DFT results

Task: estimate the r2SCAN+rVV10 on r2SCAN geometries result for cleavage fracture on a (10-10) plane decorated with Al_Ta substitutional defects in TaN in P-6m2 (WC-type, 1/4 Al per primitive surface cell (2.95 per nm²), neutral, cleavage plane between layers spaced 1.70 Å, one side N-terminated, the other Ta-terminated) (remark: not checked against measurements; r2SCAN probably overstates the clean faces' magnetism; the clean faces are a reconstruction, which may need heat to form).
Answer: change in relaxed ideal work of fracture per Al atom (energy at the new surface minus that in the bulk, negative if embrittling) -1.52 eV, change in relaxed work of separation ΔW_sep/W_sep,0 relative to the pure crystal -14.6 % and ideal work of separation to form two relaxed surfaces 4.22 J/m2